{"formula": "2H-WSe2", "sg": "P63/mmc", "case": "Re on W's site, 2H polytype, at the measured lattice, charge -1, atom: Se with 2 W at 2.52 to 2.56 Å and 1 Re at 2.55 Å, 2.5 Å from the defect", "xc": "r²SCAN ΔSCF", "remark": "such values missed their lab check, which had only other elements", "Se 3d XPS chemical shift relative to the defect-free host [eV]": -0.47, "initial-state term of ΔEB(Se 3d) (defective minus perfect crystal) [eV]": -0.35, "core-hole screening component of the selenium 3d XPS chemical shift vs. the defect-free crystal [eV]": -0.12}
{"formula": "diamond cubic silicon", "sg": "Fd-3m", "case": "Se_Si-Ni_i complex, charge 0, atom: Se with 4 Si at 2.48 to 2.65 Å, part of the defect", "xc": "r²SCAN ΔSCF", "remark": "such values missed their lab check, which had only other elements; one k-point can split like atoms by about 0.3 eV; less sure, as charge may have moved towards the hole", "Se 3d core-level binding energy shift relative to substitutional Se on the Si site in charge state 0 [eV]": -0.07, "core-hole screening contribution to the Se 3d binding-energy shift with respect to substitutional Se_Si with charge 0 [eV]": 0.02}